Calculated properties

According to DFT-r2SCAN, V3Pd7 (C2/m) (spins alternating (010) planes) has an average DOS within approximately ±0.4 eV of the Fermi level of 0.910 states/eV per atom, a maximum site-projected spin moment of 1.733 μ_B and a relative energy vs. FM start of -3.12 meV per V atom.

At the SCAN+rVV10 level, LaMnP2 (R-3m) (on the lattice of LaTiP2) shows a net magnetization of 0.87 Bohr magnetons per atom.

At the DFT-PBEsol level, tetragonal Ag5PO4Te (P4/nmm) shows a G_VRH of 23.45 GPa, an E_Hill of 63.89 GPa, a stiffness matrix element C11 of 93.05 GPa, a stiffness matrix element C12 of 68.03 GPa and a stiffness matrix element C13 of 67.30 GPa.

At the DFT-HSE06 level, monoclinic Mg5FeS6 (C2/m) shows a maximum site-projected spin moment of 3.591 μ_B.

According to DFT-PBEsol, rhombohedral Ag3TaSeTe3 (R3m) has a volume per atom of 25.5 Å^3/atom.

According to PBEsol+D3, rhombohedral Cs2Rb2HgSb2 (R-3m) (+1% biaxial strain in the (0001) plane) has an electron band mass of 0.26 m₀.

According to B3PW91, orthorhombic BiSbO2Se (Cmmm) has a calculated smallest direct gap of 2.082 eV.

At the DFT-PBEsol level, HgSnSTe (P4/mmm) (at 2 GPa) shows a volume per atom of 25.0 Å^3/atom.